crystal; symmetry; theory; remark; directional harmonic mean hole mass ⟨1/mh*⟩⁻¹ [m_e]
C13H6S12; P-1; r²SCAN+D4; -; 1.276
InGa4AlP6; Pmm2; WC; -; 0.241
Pb2NbIrO6; Fm-3m; BLYP; doubtful; 1.766
ordered Mg0.4Zn0.6Se0.8Te0.2; Imm2; GGA-PBEsol; doubtful; 0.634